Computed values

Ti2Co, (001)-oriented slab, parent-cubic {100} orientation, thickness of about 10 Å, with replacement of the outermost titanium by vanadium | HSE12s | calculated energy gap 0.0 eV
Ba3Al2Sn2 (100) surface (Immm, no. 71), film thickness 4.6 Å | HSE06 | calculated energy gap 0.0 eV
Ru3Pt2Ni (11-20) surface (P3m1, no. 156), film thickness 8.1 Å | HSE06 | calculated energy gap 0.0 eV
YAu (P21/m, no. 11) | HSE06 | calculated energy gap 0.0 eV
BaRh2Si2 (010) surface (P21/c, no. 14), film thickness 13.3 Å | HSE06 | calculated energy gap 0.0 eV
MgVN2 (11-20) surface (R-3m, no. 166), film thickness 5.8 Å | LDA | calculated energy gap 0.0 eV
Ba2NiPd3P8 (P-4m2, no. 115) | HISS+SOC | calculated energy gap 0.0 eV
CaAuSb, (10-10)-oriented slab, ca. 8 Å thick, outermost gold exchanged for mercury | HSE06 | calculated energy gap 0.0 eV
Rh5Ge3 (100) surface (Pbam, no. 55), film thickness 10.8 Å | r2SCAN+D3(BJ)-ATM | calculated energy gap 0.0 eV [experiment: bulk Rh5Ge3 (Pbam): band gap = 0 eV (a metal, no gap)]
Sc5S6 (C2/m), (010) surface, 5.4 Å film | vdW-DF3-opt2 | calculated energy gap 0.0 eV
CBiO3 (R-3m, no. 166), 2D sheet, 1-layer slab | HSE06+D3 | calculated energy gap 3.3 eV
SrHOI (010) surface (Pnma, no. 62), film thickness 10.5 Å | HSE06 | calculated energy gap 4.3 eV
SrAu2Ag2 (I4/mmm, no. 139) | PBEsol | calculated energy gap 0.0 eV
Mo2GaC, (10-10)-oriented slab, ca. 8 Å thick, outermost gallium exchanged for tin | PBEsol | calculated energy gap 0.0 eV
Mg2CdZnO4 (100) surface (I-42m, no. 121), film thickness 9.4 Å | HSE06 | calculated energy gap 0.9 eV
Hf2NiAsP (10-10) surface (P63/mmc, no. 194), film thickness 9.8 Å | HSE06 | calculated energy gap 0.0 eV
Ti2Ta2Ru3Cu (11-20) surface (R3m, no. 160), film thickness 8.7 Å | HSE06 | calculated energy gap 0.0 eV
GeAsF5 (P1) | HSE06 | calculated energy gap 5.2 eV
LaRhNiGa2 (P4/nmm), (100) surface, 6.4 Å film | HSE06 | calculated energy gap 0.0 eV
ScPt2Zn (100) surface (I-4m2, no. 119), film thickness 3.8 Å | HSE06 | calculated energy gap 0.0 eV
EuGa (001) surface (C2/m, no. 12), film thickness 15.7 Å | PBEsol | calculated energy gap 0.0 eV
Ca3RhGa3Ge2 (P-62m, no. 189) | HSE06 | calculated energy gap 0.0 eV
LiAlTe2 (I-42d), (110) surface, 11.2 Å film | HISS | calculated energy gap 3.1 eV
NpPt (010) surface (Cmcm, no. 63), film thickness 20.6 Å | rMS-RPBEl | calculated energy gap 0.0 eV